Simulation summary

compound & symmetry & theory & distance to the next valence band of its spin [eV] \\
\hline
BrCl$_5$Tl$_2$V & #44 & r2SCAN+U+rVV10 & 0.16 \\
Cs4Pa3NpS12 & Im-3m & r2SCAN+rVV10 & 0.00 \\
lithium nickel tin oxide (Li$_2$NiSnO$_4$) & #119 & r2SCAN+U & 0.14 \\
H$_8$Mn$_5$O$_{12}$S & #2 & r2SCAN+U & 0.03 \\